{"formula": "CdAl4As4S", "sg": "R3m", "xc": "r²SCAN", "Debye mean of the sound speeds [km/s]": 3.44, "highest sound speed in any direction [km/s]": 6.05, "lowest sound speed in any direction [km/s]": 2.52, "acoustic impedance of a polycrystal [MRayl]": 22.1, "least lattice thermal conductivity at 300 K by Cahill's model [W/(m K)]": 0.73}
{"formula": "CaGeO3 (calcium metagermanate)", "sg": "P-1", "xc": "r²SCAN", "Debye mean of the sound speeds [km/s]": 3.32, "highest sound speed in any direction [km/s]": 6.71, "lowest sound speed in any direction [km/s]": 2.10, "acoustic impedance of a polycrystal [MRayl]": 22.0, "least lattice thermal conductivity at 300 K by Cahill's model [W/(m K)]": 1.00}
{"formula": "Sr5Si2N6", "sg": "C2/c", "xc": "r²SCAN", "Debye mean of the sound speeds [km/s]": 3.38, "highest sound speed in any direction [km/s]": 6.55, "lowest sound speed in any direction [km/s]": 2.36, "acoustic impedance of a polycrystal [MRayl]": 25.4, "least lattice thermal conductivity at 300 K by Cahill's model [W/(m K)]": 0.90}
{"formula": "Na4CuO3 (sodium copper oxide)", "sg": "Cc", "xc": "r²SCAN+U", "Debye mean of the sound speeds [km/s]": 2.76, "highest sound speed in any direction [km/s]": 5.61, "lowest sound speed in any direction [km/s]": 1.95, "acoustic impedance of a polycrystal [MRayl]": 15.0, "least lattice thermal conductivity at 300 K by Cahill's model [W/(m K)]": 0.85}